First-principles data

Im-3m Mo(110) on Fm-3m CaF2(110), fit 2 | r2SCAN+rVV10 | shortest distance across 2.17 Å | interface dipole 2.15 eV
Li2ZnBe3B2O8 [P-4], (102) surface | DFT-r2SCAN | surface energy 1.22 J/m²